F on O's site in amorphous In-Zn oxide (In:Zn = 1:3), at an O site originally bonded to Zn at 1.99 Å, Zn at 2.02 Å, In at 2.13 Å, In at 2.30 Å
functional: r2SCAN
remark: a learned potential made the glass; not checked against measurements; one site in one model
reaction energy for filling the oxygen vacancy with ½F₂ (charge state 0 → +1, Fermi level at the CBM, negative if favorable): -4.49 eV
reaction energy for filling the oxygen vacancy with ½F₂ (charge state +2 → +1, Fermi level at the CBM, negative if favorable): -3.82 eV

chlorine substituting for oxygen in amorphous InGaZnO₄ generated with a cooling rate of 270 K/ps, O site originally coordinated by Ga (1.84 Å), two Zn (2.05 and 2.18 Å) and In (2.14 Å)
functional: r2SCAN
remark: a learned potential made the glass; not checked against measurements; one site in one model
reaction energy for filling the oxygen vacancy with ½Cl₂ (charge state 0 → +1, Fermi level at the CBM, negative if favorable): -1.84 eV
reaction energy for filling the oxygen vacancy with ½Cl₂ (charge state +2 → +1, Fermi level at the CBM, negative if favorable): -2.56 eV

F on O's site in amorphous In-Ga oxide (In:Ga = 3:1), at an O site originally bonded to Ga at 2.01 Å, In at 2.07 Å, In at 2.08 Å, In at 2.28 Å
functional: HISS
remark: a learned potential made the glass; not checked against measurements; one site in one model
reaction energy for filling the oxygen vacancy with ½F₂ (charge state 0 → +1, Fermi level at the CBM, negative if favorable): -4.20 eV
reaction energy for filling the oxygen vacancy with ½F₂ (charge state +2 → +1, Fermi level at the CBM, negative if favorable): -4.12 eV

Cl dopant at the O site of amorphous In-Zn-O with cation ratio In:Zn = 1:2, at the oxygen site bound to zinc at 2.02 and 2.04 Å and to indium at 2.09 and 2.16 Å prior to defect formation
functional: HISS
remark: a learned potential made the glass; not checked against measurements; one site in one model
reaction energy for filling the oxygen vacancy with ½Cl₂ (charge state 0 → +1, Fermi level at the CBM, negative if favorable): -1.67 eV
reaction energy for filling the oxygen vacancy with ½Cl₂ (charge state +2 → +1, Fermi level at the CBM, negative if favorable): -1.71 eV

N on O's site in amorphous In-Ga-Zn oxide (In:Ga:Zn = 2:1:3), at an O site originally bonded to Zn at 1.98 Å, Zn at 2.02 Å, In at 2.07 Å, In at 2.23 Å
functional: DD-PBE0
remark: a learned potential made the glass; not checked against measurements, and a related check on crystals missed; one site in one model
reaction energy for filling the oxygen vacancy with ½N₂ (charge state 0 → -1, Fermi level at the CBM, negative if favorable): 0.38 eV
reaction energy for filling the oxygen vacancy with ½N₂ (charge state +2 → -1, Fermi level at the CBM, negative if favorable): -1.53 eV

single Cl-for-O substitution in an amorphous oxide with cation composition In:Ga:Zn = 10:1:1, averaged over sites
functional: HISS
remark: a learned potential made the glass; not checked against measurements; the sites that gave a value needn't be typical
reaction energy for filling the oxygen vacancy with ½Cl₂ (charge state 0 → +1, Fermi level at the CBM, negative if favorable): -1.83 eV
reaction energy for filling the oxygen vacancy with ½Cl₂ (charge state +2 → +1, Fermi level at the CBM, negative if favorable): -2.10 eV

N on O's site in amorphous In-Ga-Zn oxide (In:Ga:Zn = 3:1:1), at an O site originally bonded to In at 2.12 Å, In at 2.24 Å, In at 2.34 Å, In at 2.37 Å
functional: HSE06 (relaxed in HSE06)
remark: a learned potential made the glass; not checked against measurements, and a related check on crystals missed; one site in one model
reaction energy for filling the oxygen vacancy with ½N₂ (charge state 0 → -1, Fermi level at the CBM, negative if favorable): 0.88 eV
reaction energy for filling the oxygen vacancy with ½N₂ (charge state +2 → -1, Fermi level at the CBM, negative if favorable): 1.86 eV

single F-for-O substitution in an amorphous oxide with cation composition In:Ga:Zn = 2:3:1, at the oxygen site bound to gallium at 1.95 and 2.12 Å and to indium at 2.13 and 2.30 Å prior to defect formation
functional: HSE06
remark: a learned potential made the glass; not checked against measurements; one site in one model
reaction energy for filling the oxygen vacancy with ½F₂ (charge state 0 → +1, Fermi level at the CBM, negative if favorable): -4.55 eV
reaction energy for filling the oxygen vacancy with ½F₂ (charge state +2 → +1, Fermi level at the CBM, negative if favorable): -4.87 eV

single N-for-O substitution in an amorphous oxide with cation composition In:Ga:Zn = 3:2:1, at the oxygen site bound to gallium at 1.88 and 1.89 Å and to indium at 2.25 and 2.29 Å prior to defect formation
functional: HISS
remark: a learned potential made the glass; not checked against measurements, and a related check on crystals missed; one site in one model
reaction energy for filling the oxygen vacancy with ½N₂ (charge state 0 → -1, Fermi level at the CBM, negative if favorable): -0.66 eV
reaction energy for filling the oxygen vacancy with ½N₂ (charge state +2 → -1, Fermi level at the CBM, negative if favorable): -1.87 eV

N_O in a-Ga₂O₃, 3-fold O site, pre-defect bonds to Ga of 1.83/1.93/1.95 Å
functional: DD-PBE0
remark: a learned potential made the glass; not checked against measurements, and a related check on crystals missed; one site in one model
reaction energy for filling the oxygen vacancy with ½N₂ (charge state 0 → -1, Fermi level at the CBM, negative if favorable): -2.00 eV
reaction energy for filling the oxygen vacancy with ½N₂ (charge state +2 → -1, Fermi level at the CBM, negative if favorable): -4.27 eV

F dopant at the O site of amorphous In-Zn-O with cation ratio In:Zn = 1:5, at the oxygen site bound to zinc at 2.00 and 2.11 Å and to indium at 2.15 and 2.21 Å prior to defect formation
functional: DD-PBE0
remark: a learned potential made the glass; not checked against measurements; one site in one model
reaction energy for filling the oxygen vacancy with ½F₂ (charge state 0 → +1, Fermi level at the CBM, negative if favorable): -4.33 eV
reaction energy for filling the oxygen vacancy with ½F₂ (charge state +2 → +1, Fermi level at the CBM, negative if favorable): -4.56 eV

single F-for-O substitution in an amorphous oxide with cation composition In:Ga:Zn = 1:3:2, first shell of the O site before the defect is introduced: Ga at 1.82 Å, Zn at 1.99, 2.00 and 2.02 Å
functional: DD-PBE0
remark: a learned potential made the glass; not checked against measurements; one site in one model
reaction energy for filling the oxygen vacancy with ½F₂ (charge state 0 → +1, Fermi level at the CBM, negative if favorable): -3.87 eV
reaction energy for filling the oxygen vacancy with ½F₂ (charge state +2 → +1, Fermi level at the CBM, negative if favorable): -5.21 eV

N dopant at the O site of amorphous In-Ga-O with cation ratio In:Ga = 1:5, on a threefold-coordinated O site with Ga (1.87, 1.94 Å) and In (2.16 Å) neighbors in the pristine host
functional: HSE06
remark: a learned potential made the glass; not checked against measurements, and a related check on crystals missed; one site in one model
reaction energy for filling the oxygen vacancy with ½N₂ (charge state 0 → -1, Fermi level at the CBM, negative if favorable): -1.04 eV
reaction energy for filling the oxygen vacancy with ½N₂ (charge state +2 → -1, Fermi level at the CBM, negative if favorable): -1.94 eV

single F-for-O substitution in an amorphous oxide with cation composition In:Ga:Zn = 5:1:3, oxygen site, original nearest neighbors: Ga 1.85 Å, Zn 1.94 Å, Zn 1.95 Å
functional: HISS
remark: a learned potential made the glass; not checked against measurements; one site in one model
reaction energy for filling the oxygen vacancy with ½F₂ (charge state 0 → +1, Fermi level at the CBM, negative if favorable): -4.60 eV
reaction energy for filling the oxygen vacancy with ½F₂ (charge state +2 → +1, Fermi level at the CBM, negative if favorable): -4.90 eV

N dopant at the O site of amorphous Ga-Zn-O with cation ratio Ga:Zn = 2:1, on a threefold-coordinated O site with Ga (1.83, 1.94 Å) and Zn (2.09 Å) neighbors in the pristine host
functional: HSE06
remark: a learned potential made the glass; not checked against measurements, and a related check on crystals missed; one site in one model
reaction energy for filling the oxygen vacancy with ½N₂ (charge state 0 → -1, Fermi level at the CBM, negative if favorable): -0.20 eV
reaction energy for filling the oxygen vacancy with ½N₂ (charge state +2 → -1, Fermi level at the CBM, negative if favorable): -1.59 eV

single N-for-O substitution in an amorphous oxide with cation composition In:Ga:Zn = 3:1:2, 3-fold O site, pre-defect bonds to In of 2.07/2.13/2.15 Å
functional: HSE06
remark: a learned potential made the glass; not checked against measurements, and a related check on crystals missed; one site in one model
reaction energy for filling the oxygen vacancy with ½N₂ (charge state 0 → -1, Fermi level at the CBM, negative if favorable): 1.53 eV
reaction energy for filling the oxygen vacancy with ½N₂ (charge state +2 → -1, Fermi level at the CBM, negative if favorable): 2.56 eV